Calculated properties

HfTiZr2O8 [C222], neutral Ti interstitial, 36-atom cell, from the pure elements | DFT-PBEsol | formation energy 1.0 eV
orthorhombic W₃Ge₂Si₄ [#42], neutral antisite germanium on the silicon sublattice (Ge_Si) (next to 5 Si and 5 W), 27 atoms per supercell, pure elements as reference | DFT-PBE | formation energy 0.6 eV
fluorite-type LuH₂ [#225], neutral native hydrogen interstitial (Hᵢ), in the hydrogen-rich limit, using a cell of 24 atoms | PET-OMAD-S (machine-learned potential) | formation energy 0.2 eV
orthorhombic Hf₃ZrO₈ [#38], neutral antisite zirconium on the hafnium sublattice (Zr_Hf) (site 2 of 2), 24 atoms per supercell, pure elements as reference | optB88-vdW (remark: doubtful: it includes the strain energy of another functional's geometry) | formation energy 0.3 eV
BaPtSb [P-6m2], neutral Sb vacancy, 24-atom cell, from the pure elements | LAK (remark: doubtful: it includes the strain energy of another functional's geometry) | formation energy 2.3 eV
monoclinic In₄S₅Se [#5], neutral antisite selenium on the sulfur sublattice (Se_S) (site 3 of 3), 40 atoms per supercell, pure elements as reference | DFT (r2SCAN) | formation energy 0.3 eV
cubic Laves phase YIr₂, neutral interstitial hydrogen (Hᵢ), in the yttrium-rich limit, using a cell of 24 atoms | DFT-PBE (remark: doubtful: it includes the strain energy of another functional's geometry) | formation energy 0.3 eV
tetragonal Nb₄CN₂ [#119], neutral missing nitrogen atom (v_N) (site 1 of 2), 35 atoms per supercell, pure elements as reference | MACE-MPA-0 (machine-learned potential) | formation energy 2.0 eV
Cu, neutral interstitial carbon (Cᵢ), 27 atoms per supercell, pure elements as reference | MACE-MPA-0 (machine-learned potential) | formation energy 2.7 eV
orthorhombic Ag₁₁CuSn₄ [#42], neutral missing tin atom (v_Sn) (site 1 of 2), 32 atoms per supercell, pure elements as reference | DFT-PBE (remark: doubtful) | formation energy 1.0 eV
tetragonal SiO₂ [#140], neutral native silicon interstitial (Siᵢ), in the silicon-rich limit, using a cell of 24 atoms | r²SCAN+rVV10 (remark: doubtful: it includes the strain energy of another functional's geometry) | formation energy 4.2 eV
orthorhombic RuRhCoAl₃ [#38], neutral missing rhodium atom (v_Rh), 24 atoms per supercell, pure elements as reference | DFT-PBE (remark: doubtful: it includes the strain energy of another functional's geometry) | formation energy 2.2 eV
BAl3P2As2 [P3m1], neutral As vacancy (next to 1 Al and 3 B), 32-atom cell, from the pure elements | DFT (LDA) (remark: doubtful: it includes the strain energy of another functional's geometry) | formation energy 2.0 eV
monoclinic InGaAl₂N₄ [#6], neutral native nitrogen interstitial (Nᵢ), 32 atoms per supercell, pure elements as reference | MACE-MPA-0 (machine-learned potential) | formation energy 2.5 eV
rhombohedral La₂SbBi [#166], neutral missing antimony atom (v_Sb), 28 atoms per supercell, pure elements as reference | MACE-MPA-0 (machine-learned potential) | formation energy 2.9 eV
orthorhombic BaTiTe₂H₂ [#25], neutral missing hydrogen atom (v_H) (1-fold site), +0.75% biaxial epitaxial strain on (100) (ordered-phase indexing), 24-atom simulation cell, elemental phases as reference | DFT (LDA) (remark: doubtful: it includes the strain energy of another functional's geometry) | formation energy 0.6 eV